Q: What does r2SCAN give for Cl diffusion along the coincidence interface of Ir(111) with Ti-terminated TiN(111) (matched at 16:13 surface cells, rotated by 13.9°, TiN strained by 0.8% and 0.8%) (remark: this method missed its lab check; an idealized interface)?
A: The migration energy of the Cl–vacancy pair on Ir sites along [-101] is 3.83 eV, the migration energy of the Cl–vacancy pair on Ir sites along [1-21] is 3.83 eV, the migration energy of the Cl interstitial or interstitialcy along [-101] is 2.01 eV and the migration energy of the Cl interstitial or interstitialcy along [1-21] is 2.01 eV.